Simulation summary

Calculations on Cu3Co [R-3m] with PET-OMat-S (machine-learned potential) yield a volume of 11.5 Å³/atom.